First-principles data

CoBO<sub>3</sub>(10-17) slab (R-3c, no. 167), nonmagnetic calculation by r2SCAN meta-GGA (remark: may be polar) → surface energy γ 1.91 J m-2
SbOF (P212121) by r2SCAN+D4 → ΔH<sub>f</sub> -1.90 eV atom⁻¹
Cs<sub>2</sub>CdGeTe<sub>4</sub> (Fddd, no. 70) by r2SCAN+rVV10 → ΔH<sub>f</sub> -0.71 eV atom⁻¹
W5B2C4 (P63/mmc), (10-10) surface by r2SCAN meta-GGA → work function Φ 5.04 eV
Mn5Si3-type Zr<sub>5</sub>Si<sub>3</sub> by r2SCAN meta-GGA → modulus of elasticity in shear 89 GPa, Young's modulus E 218 GPa [measured: Young's modulus 220 GPa]
alpha-thorium disilicide(001) slab by r2SCAN meta-GGA → work function Φ 4.38 eV
CuVMoO6 (C2) by r2SCAN meta-GGA → density 5.20 g cm⁻³, formation energy with respect to competing phases 36 meV/atom, cohesive energy 5.43 eV atom⁻¹
double perovskite Ba2MnWO6 (Fm-3m) by r2SCAN+U → modulus of elasticity in shear 68 GPa, Young's modulus E 175 GPa
Ga<sub>2</sub>Sn (I4<sub>1</sub>/amd, no. 141) by r2SCAN meta-GGA → ΔH<sub>f</sub> 0.17 eV atom⁻¹
LiAsSe<sub>2</sub>(010) slab (Cc, no. 9) by r2SCAN+rVV10 → surface energy γ 0.33 J m-2
Ca<sub>9</sub>Pd (P-3m1, no. 164) by r2SCAN meta-GGA → mean atomic volume 40.1 Å^3/atom
Mg<sub>2</sub>Ti<sub>3</sub>O<sub>8</sub> (P31c, no. 159) by r2SCANh, of the electrons alone, at long wavelengths → birefringence magnitude 0.376, index of refraction (n) 2.047